DFT results

Compound, Symmetry, Case, Theory, Remark, Result
MoWO6, "C2/m, monoclinic", -, RPBE, doubtful: it includes the strain energy of another functional's geometry, energy relative to the Cmm2 (form 1) structure 81.88 meV/atom
Ga3Al3N4Sb2, "Amm2, orthorhombic", -, optB88-vdW, doubtful: it includes the strain energy of another functional's geometry, formation energy -0.4 eV/atom
Rh2O3(II)-type diindium trioxide, -, shear strain of +2.25% between the [010] and [100] directions, MACE-MPA-0 (machine-learned potential), -, energy relative to the unstrained cell 1.436 meV/atom; shear stress 1.596 GPa
Sn4GeSi3, R3m, +1% biaxial strain in the (0001) plane, PET-OMat-S (machine-learned potential), -, "energy relative to the unstrained cell 1.176 meV/atom; mean in-plane stress, positive in tension 0.670 GPa"